Relaxed structures from a DFT study of the aqueous cleavage of the Ge-H bond of GeH3-H by OH⁻ with N(CH3)4⁺; 3 further explicit waters, its parts already together

They can include metastable forms and fragments. Learned potentials proposed many of the starting structures.

The reactants' complex (4 C, 1 Ge, 23 H, 1 N and 4 O atoms, singlet), relaxed in B3LYP-D4 in a continuum of water:
33
pbc="F F F"
Ge 2.295 1.343 2.49
H 0.758 1.329 2.518
O -1.665 -2.063 1.776
C 1.032 0.657 -2.798
N 0.143 0.666 -1.592
C 0.231 2.002 -0.917
C 0.582 -0.404 -0.638
C -1.273 0.411 -2.011
O -2.242 -2.97 -0.597
O -2.182 0.495 1.846
O 0.876 -2.561 2.121
H 2.814 -0.046 2.078
H 2.831 1.693 3.89
H 2.782 2.39 1.474
H -1.974 -0.502 1.832
H 0.958 -0.326 -3.278
H 0.696 1.444 -3.484
H 2.061 0.847 -2.473
H -0.423 1.991 -0.039
H 1.27 2.17 -0.613
H -0.092 2.773 -1.627
H 0.505 -1.374 -1.143
H -0.074 -0.378 0.237
H 1.618 -0.204 -0.344
H -1.317 -0.564 -2.51
H -1.582 1.207 -2.699
H -1.905 0.411 -1.116
H -2.033 -2.611 0.333
H -2.392 -2.182 -1.138
H -1.314 0.925 1.867
H -2.187 -2.514 2.455
H -0.113 -2.356 2.002
H 1.315 -1.699 2.099

The products' complex (4 C, 1 Ge, 23 H, 1 N and 4 O atoms, singlet), relaxed in B3LYP-D4 in a continuum of water:
33
pbc="F F F"
Ge -0.695 2.593 0.2
H -2.986 -0.398 -1.159
O -0.661 1.664 1.709
C 0.075 -1.532 -0.098
N 0.914 -1.38 -1.331
C 0.125 -0.663 -2.385
C 2.143 -0.587 -1.003
C 1.311 -2.733 -1.839
O 1.616 0.614 2.429
O -2.529 -0.147 1.994
O -1.162 3.003 3.898
H 0.694 2.55 -0.487
H -1.063 4.071 0.49
H -1.748 1.998 -0.77
H -3.542 -0.906 -1.049
H -0.195 -0.536 0.267
H -0.825 -2.102 -0.357
H 0.664 -2.066 0.658
H -0.766 -1.258 -2.618
H 0.755 -0.551 -3.276
H -0.165 0.319 -1.995
H 2.748 -0.491 -1.912
H 2.702 -1.12 -0.224
H 1.833 0.4 -0.642
H 1.89 -3.241 -1.059
H 0.4 -3.299 -2.068
H 1.917 -2.602 -2.743
H 1.828 1.051 3.266
H 0.738 1.032 2.138
H -1.81 0.553 1.854
H -2.785 -0.415 1.1
H -0.462 3.668 3.975
H -0.958 2.51 3.036

An intermediate (4 C, 1 Ge, 23 H, 1 N and 4 O atoms, singlet), relaxed in B3LYP-D4 in a continuum of water:
33
pbc="F F F"
Ge -1.756 1.477 -1.91
H -0.738 2.775 -1.763
O -3.036 -0.309 -2.152
C 0.07 -2.396 -0.803
N 0.351 -1.797 0.542
C 1.099 -2.788 1.383
C -0.943 -1.448 1.214
C 1.18 -0.558 0.376
O 0.84 3.171 0.222
O 3.366 2.054 -0.177
O -0.718 2.049 2.268
H -0.697 0.528 -2.507
H -2.099 1.39 -0.407
H -2.752 2.195 -2.848
H -3.936 -0.073 -1.882
H -0.474 -1.659 -1.404
H -0.536 -3.298 -0.662
H 1.026 -2.647 -1.278
H 0.479 -3.685 1.497
H 2.039 -3.035 0.877
H 1.298 -2.334 2.361
H -1.536 -2.364 1.323
H -1.473 -0.72 0.591
H -0.718 -1.018 2.197
H 2.119 -0.832 -0.118
H 0.62 0.156 -0.236
H 1.377 -0.136 1.368
H 0.914 4.134 0.314
H 0.25 3.039 -0.561
H 3.394 1.756 -1.098
H 2.468 2.441 -0.071
H -0.158 2.457 1.57
H -1.322 1.475 1.774

An intermediate (4 C, 1 Ge, 23 H, 1 N and 4 O atoms, singlet), relaxed in B3LYP-D4 in a continuum of water:
33
pbc="F F F"
Ge -3.158 0.246 -0.671
H -0.014 -0.587 -2.297
O -2.08 0.725 -2.051
C -0.155 -1.228 1.533
N 0.978 -0.247 1.543
C 2.086 -0.76 0.671
C 0.497 1.072 1.018
C 1.482 -0.075 2.944
O -0.868 -2.907 -1.911
O 1.616 1.291 -2.464
O -0.56 3.049 -1.997
H -2.678 0.955 0.608
H -3.108 -1.283 -0.508
H -4.556 0.73 -1.085
H -1.244 0.151 -2.123
H -0.962 -0.835 2.161
H -0.501 -1.349 0.501
H 0.208 -2.184 1.929
H 2.904 -0.03 0.684
H 2.424 -1.723 1.072
H 1.697 -0.882 -0.346
H -0.296 1.44 1.677
H 1.342 1.771 1.004
H 0.111 0.921 0.005
H 2.305 0.649 2.931
H 1.833 -1.048 3.31
H 0.659 0.293 3.567
H -1.697 -2.77 -1.427
H -0.527 -1.974 -2.065
H 2.197 1.198 -1.693
H 0.983 0.507 -2.392
H 0.289 2.578 -2.147
H -1.207 2.306 -1.982
